HSE06 run on MnCu2In (space group Fm-3m), (110) surface, 6.5 Å film finished: total magnetic moment per atom = 1.12 μB/atom
r2SCAN+SOC run on (100) Zr₂ZnIn surface (space group I4/mmm), 4.3 Å film (remark: doubtful: it includes the strain energy of another functional's geometry) finished: E_surf = 1.49 J m⁻²